Simulation summary

formula, symmetry, system, functional, remark, result
MgCuSTe, P4/mmm, external pressure of 4.5 GPa, r2SCAN, doubtful, reflectivity R(λ = 589 nm) 21.02 %
Ir4CoAl5, P4/mmm, (001) plane strained biaxially by +2.4%, PBEsol, -, reflectivity R(λ = 589 nm) 50.69 %; real part of the complex refractive index at 589 nm 2.642; k at 589 nm 2.858; real part of the complex refractive index at 193 nm 2.661; k at 193 nm 1.772